DFT results

- CuAlAsCl (R3m), biaxially strained by +1.2% in the (0001) plane: GGA-PBEsol electron effective mass 0.19 m_e
- In2Ga2AlN5 (Imm2): LDA electron effective mass 0.12 m_e
- KLiTa2O6 (Pmm2), uniaxially strained by +1.6% along [010]: LDA electron effective mass 0.48 m_e
- α-MgH2 (P42/mnm), at 16 GPa: r²SCAN electron effective mass 0.64 m_e
- Sc2AlBN4 (Cm): GGA-PBEsol (remark: doubtful) electron effective mass 0.97 m_e
- GeSi2N4 (P21/m), +2% biaxial strain in the (001) plane: GFN1-xTB (tight binding) electron effective mass 1.15 m_e
- PbSnO2 (P4mm), uniaxially strained by +2% along [001]: PBE+D3 electron effective mass 0.30 m_e
- CdPbZr2S6 (Pmm2): r²SCAN (remark: doubtful) electron effective mass 0.50 m_e
- Pb2STe (C2/m): PW91 electron effective mass 0.39 m_e
- YInSi2O7 (C2), uniaxially strained by -1% along [001]: GGA-PBE electron effective mass 0.47 m_e
- elpasolite (dipotassium sodium aluminum hexafluoride), biaxially strained by +1.5% in the (111) plane, cell otherwise fixed: GLLB-SC electron effective mass 0.61 m_e
- LiLaMo2O8 (I-4): GGA-PBE (remark: doubtful) electron effective mass 3.78 m_e
- sillimanite (Al2SiO5) (Pnma): GGA-PBEsol electron effective mass 0.41 m_e
- ice VIII (dihydrogen monoxide), under +5.4% shear between [110] and [001]: PBE+D3(BJ) electron effective mass 0.46 m_e
- Al2PSb (R3m): GGA-PBE electron effective mass 0.15 m_e
- Al2ScN3 (P3m1), uniaxially strained by +4.5% along [1-100]: vdW-DF2 electron effective mass 0.77 m_e
- Ba2HfZrO6 (Fm-3m), +3% uniaxial strain along [110]: GGA-PBE electron effective mass 0.49 m_e
- AgAu3O2 (R-3m), biaxially strained by +0.75% in the (0001) plane: TPSS electron effective mass 0.78 m_e
- Y2Ga3AlN6 (P3m1), on the lattice of Sc2Ga3AlN6: GGA-PBEsol electron effective mass 0.34 m_e
- Zr3SiO8 (P4/mmm): LDA electron effective mass 0.32 m_e
- sinoite (disilicon dinitride oxide), biaxially strained by -3% in the (010) plane: GGA-PBEsol electron effective mass 0.47 m_e
- Cd3S2Se (Cm): LDA electron effective mass 0.08 m_e
- SrMgS2 (P4/mmm): r2SCAN+rVV10 electron effective mass 0.22 m_e
- CdZn7Te8 (R3m), +1% biaxial strain in the (0001) plane: GGA-PBE electron effective mass 0.07 m_e